Calculated properties

Compound & Space group & Case & Method & Cell volume per atom [A^3/atom] \\
\hline
GeSc2Se2Te2 & I-4m2 & -3.6% biaxial strain in the (001) plane & PET-OMat-S (machine-learned potential) & 24.9 \\
cubic Ba$_{4}$Zr$_{3}$SnO$_{12}$ & #229 & - & DFT-LDA & 14.2 \\
orthorhombic Al$_{3}$P$_{2}$As & #44 & (001) biaxial strain, ε = +0.8% & GFN1-xTB (tight binding) & 21.6 \\
orthorhombic Nb$_{4}$CN$_{3}$ & #25 & 9 GPa & GGA-PBE & 10.8 \\
rhombohedral SbVC$_{2}$ & #160 & - & r2SCAN+rVV10 & 16.7 \\
MgZn4S4Se & R3m & -0.75% biaxial strain in the (10-10) plane & MACE-MPA-0 (machine-learned potential) & 21.3 \\
Ga5NSb4 & I-4 & - & PBEsol+D3 & 23.8 \\
orthorhombic TiNbAl$_{4}$ & #38 & - & GGA-PBEsol & 15.8 \\
defect chalcopyrite HgAl$_{2}$Te$_{4}$ & - & - & GGA-PBEsol & 31.6 \\
orthorhombic La$_{4}$N$_{2}$Te$_{3}$ & #58 & - & MACE-MPA-0+D3(BJ) (machine-learned potential) & 29.2 \\
orthorhombic Ta$_{2}$VNbO$_{10}$ & #38 & 5 GPa & GGA-PBE & 15.8 \\
monoclinic NaLi$_{3}$H$_{8}$N$_{4}$ & #5 & 4.5 GPa & GGA-PBEsol & 7.5 \\